Calculated properties

amorphous SiOCN containing 11 atomic percent hydrogen (modeled as Si40O40N18C10H14), reaction Si-O + H2S → Si-SH + H-O of one molecule with one Si-O bond, at a representative 1.61 Å Si–O bond, attacked Si coordinated by 2 O, 1 N and 1 C, leaving O by 2 Si, Si–O–Si angle 152°
functional: PBE0-D3(BJ) on r2SCAN+rVV10 geometries
remark: barely checked against measurements; the glass is a bond-switching model; probably about 0.2 eV too low, to judge by coupled cluster on molecules; the attacked bond doesn't fully break
transition-state energy (relative to the free gas and the empty glass): 2.30 eV
activation barrier (from the molecule's lowest state beside the bond): 1.93 eV

hydrogenated amorphous SiC with 42 atomic percent hydrogen (simulated as Si40C44H60), reaction Si-CH3 + CH3OH → Si-OCH3 + CH4 of one molecule with one Si-CH3 bond, d(Si–C) = 1.89 Å, bond selected for a low-lying product, attacked Si 4-fold coordinated by C, leaving C bonded to 3 H and 1 Si, angles 104°, 109°, 122° to the bond
functional: rev-vdW-DF2 on r2SCAN+rVV10 geometries
remark: barely checked against measurements; the glass is a bond-switching model; probably about 0.2 eV too low, to judge by coupled cluster on molecules
transition-state energy (relative to the free gas and the empty glass): 2.31 eV
activation barrier (from the molecule's lowest state beside the bond): 2.46 eV